Simulation summary

Mg4Ag2ZnGa2 (P-1) by r²SCAN → R at λ = 450 nm 78 %, R at λ = 550 nm 77 %, R at λ = 633 nm 74 %, R at λ = 650 nm 73 %